Computed values

Task: estimate the DD-PBE0 on HSE06 geometries result for Y on Hf's site next to Y on Hf's site in monoclinic HfO2 in P21/c (charge -1, spin 1/2, about C1 symmetry, nucleus: O with 2 Hf at 2.00 to 2.09 Å and 1 Y at 2.17 Å, 2.82 Å from the atom with the most spin) (remark: a lower, rearranged state exists).
Answer: isotropic hyperfine parameter a for ¹⁷O -5.11 MHz, uniaxial hyperfine constant b of the oxygen-17 nucleus (A∥ = a + 2b) -5.11 MHz, nuclear quadrupole coupling constant of ¹⁷O 1.37 MHz and net spin within the atom's Voronoi cell 0.028 electrons

Task: estimate the PBEsol on HSE06 geometries result for a defect pair of a Zr dopant on an Y site and a Si dopant on an Y site (ZrY–SiY) in cubic Y2O3 (charge +1, spin 1/2, on the Y site with 6 O at a mean 2.28 Å and the Y site with 6 O at a mean 2.28 Å, about C1 symmetry, nucleus: O with 1 Zr at 2.14 Å and 3 Y at 2.29 to 2.36 Å, 2.14 Å from the atom with the most spin) (remark: this charge is never the stable one).
Answer: isotropic hyperfine parameter a for ¹⁷O -10.8 MHz, uniaxial hyperfine constant b of the oxygen-17 nucleus (A∥ = a + 2b) -2.44 MHz, nuclear quadrupole coupling constant of ¹⁷O -1.13 MHz and net spin within the atom's Voronoi cell 0.023 electrons

Task: estimate the HSE06 result for a defect pair of a missing O atom and a Ga dopant on an Al site (VO–GaAl) in α-Al2O3 in R-3c, No. 167 (charge +1, spin 1/2, about C1 symmetry, nucleus: O with 4 Al at 1.88 to 1.96 Å, 3.13 Å from the atom with the most spin) (remark: this charge is never the stable one).
Answer: isotropic hyperfine parameter a for ¹⁷O -19.1 MHz, uniaxial hyperfine constant b of the oxygen-17 nucleus (A∥ = a + 2b) -4.37 MHz, nuclear quadrupole coupling constant of ¹⁷O 2.70 MHz, ηQ 0.35, net spin within the atom's Voronoi cell 0.035 electrons and s contribution to the site's PAW-sphere spin magnetisation 0.002 electrons

Task: estimate the PBEsol on HSE06 geometries result for a defect pair of a missing O atom and an Al dopant on a Zr site (VO–AlZr) in HfZrO4 in Pc, No. 7 (polar orthorhombic phase, Hf and Zr in alternate (001) planes, charge 0, spin 1/2, on the O site with 2 Hf and 2 Zr at a mean 2.19 Å, about C1 symmetry, nucleus: O with 2 Hf at 2.06 to 2.07 Å and 1 Zr at 2.17 Å, 5.12 Å from the atom with the most spin).
Answer: isotropic hyperfine parameter a for ¹⁷O -7.65 MHz, uniaxial hyperfine constant b of the oxygen-17 nucleus (A∥ = a + 2b) -2.00 MHz, nuclear quadrupole coupling constant of ¹⁷O 1.71 MHz and net spin within the atom's Voronoi cell 0.014 electrons

Q: What does DD-PBE0 on HSE06 geometries give for Mo on Ti's site in rutile TiO2 in P42/mnm (charge +1, spin 1/2, about Cs symmetry, nucleus: O with 2 Ti at 1.95 to 2.01 Å and 1 Mo at 1.98 Å, 1.98 Å from the atom with the most spin, mean of 2 alike) (remark: its structure isn't quite that of the measured centre)?
A: The isotropic hyperfine parameter a for ¹⁷O is 2.15 MHz, the uniaxial hyperfine constant b of the oxygen-17 nucleus (A∥ = a + 2b) is -6.56 MHz, the nuclear quadrupole coupling constant of ¹⁷O is -1.68 MHz and the net spin within the atom's Voronoi cell is 0.041 electrons.

Q: What does PBEsol on HSE06 geometries give for a defect pair of a missing O atom and a F dopant on an O site (VO–FO) in tetragonal GeO2 (charge 0, spin 1/2, about C2v symmetry, nucleus: O with 3 Ge at 1.87 to 1.98 Å, 1.98 Å from the atom with the most spin, mean of 2 alike)?
A: The isotropic hyperfine parameter a for ¹⁷O is -18.8 MHz, the uniaxial hyperfine constant b of the oxygen-17 nucleus (A∥ = a + 2b) is -1.79 MHz, the nuclear quadrupole coupling constant of ¹⁷O is 7.97 MHz and the net spin within the atom's Voronoi cell is 0.012 electrons.

Task: estimate the r2SCAN on HSE06 geometries result for a defect pair of a N dopant on an O site and a Hf dopant on a Zr site (NO–HfZr) in monoclinic ZrO2 (charge 0, spin 1/2, on the O site with 3 Zr at a mean 2.09 Å, about C1 symmetry, nucleus: O with 3 Zr at 2.17 to 2.27 Å and 1 Hf at 2.24 Å, 2.96 Å from the atom with the most spin) (remark: this charge is never the stable one; in a test radical the isotropic part was over 25% off the all-electron value).
Answer: isotropic hyperfine parameter a for ¹⁷O -5.86 MHz and uniaxial hyperfine constant b of the oxygen-17 nucleus (A∥ = a + 2b) -2.70 MHz

Task: estimate the DD-PBE0 on HSE06 geometries result for Os on Si's site in alpha-quartz SiO2 in P3221 (charge +2, spin 1, about C2 symmetry, nucleus: O with 1 Si at 1.72 Å and 1 Os at 1.77 Å, 1.77 Å from the atom with the most spin, mean of 2 alike) (remark: the ground state is unsure).
Answer: isotropic hyperfine parameter a for ¹⁷O -13.0 MHz, uniaxial hyperfine constant b of the oxygen-17 nucleus (A∥ = a + 2b) 9.47 MHz, nuclear quadrupole coupling constant of ¹⁷O -6.26 MHz and net spin within the atom's Voronoi cell 0.175 electrons

Task: estimate the DD-PBE0 on HSE06 geometries result for a defect pair of a Ge dopant on a Ga site and a Be dopant on a Ga site (GeGa–BeGa) in beta-Ga2O3 in C2/m, No. 12 (charge +1, spin 1/2, on the Ga site with 4 O at a mean 1.84 Å and the Ga site with 4 O at a mean 1.84 Å, about C1 symmetry, nucleus: O with 1 Be at 1.90 Å and 2 Ga at 2.09 to 2.12 Å, with the most spin).
Answer: isotropic hyperfine parameter a for ¹⁷O -54.3 MHz, uniaxial hyperfine constant b of the oxygen-17 nucleus (A∥ = a + 2b) -134 MHz, nuclear quadrupole coupling constant of ¹⁷O -14.3 MHz and net spin within the atom's Voronoi cell 0.923 electrons

Q: What does HSE06 give for a defect pair of a missing O atom and a Ga dopant on a Mg site (VO–GaMg) in MgO (charge 0, spin 1/2, about C4v symmetry, nucleus: O with 5 Mg at 2.03 to 2.11 Å and 1 Ga at 2.23 Å, 2.23 Å from the atom with the most spin, mean of 4 alike)?
A: The isotropic hyperfine parameter a for ¹⁷O is -53.3 MHz, the uniaxial hyperfine constant b of the oxygen-17 nucleus (A∥ = a + 2b) is -6.47 MHz, the nuclear quadrupole coupling constant of ¹⁷O is -0.41 MHz, the ηQ is 0.43, the net spin within the atom's Voronoi cell is 0.040 electrons and the s contribution to the site's PAW-sphere spin magnetisation is 0.006 electrons.